1. the aqueous cleavage of the Mo-O bond of MoO2(OH)-OMoO2OH (a cluster model of MoO3) by F⁻, 2 further explicit waters, etchant at 1 mol/L, a path on which the metal first binds the new group: LC-ωPBE-D3(BJ)/SMD//B3LYP-D4 (remark: this method missed its lab check; the change with temperature is unreliable; the metal has fewer neighbors than in many solids, so may react far more easily than its film; the metal may hold too few waters; ωB97M-V's barriers on metals are below measured ones; forms with a further bridge, which can be much lower, were left out) log10 of the Eyring rate per bond in s⁻¹ (80 °C, 1 mol/L of etchant) 6.5
2. aqueous cleavage of the Si-Sb bond of Si(OH)3-SbH2 (a cluster model of antimony-doped silicon) by F⁻, with 3 extra explicit water molecules and 1 M etchant, via an associative route: LC-ωPBE-D3(BJ)/SMD//B3LYP-D4 (remark: this method missed its lab check; the change with temperature is unreliable) log10 of the Eyring rate per bond in s⁻¹ (80 °C, 1 mol/L of etchant) 4.3